First-principles data

With PBEsol on HSE06 geometries, we obtain for Sn substituting for Ga paired with a Ga vacancy in zinc-blende GaAs (charge -1, spin 1/2, about C1 symmetry, nucleus: As with 4 Ga at 2.45 to 2.48 Å, 4.09 Å from the atom with the most spin) (remark: probably depends on the cell's size; sensitive to the k-mesh; the isotropic part lacks core polarization; in a test radical the isotropic part was over 25% off the all-electron value) an isotropic part of the ⁷⁵As hyperfine interaction of 14.1 MHz and a ⁷⁵As anisotropic hyperfine constant b (A∥ = a + 2b) of 15.8 MHz.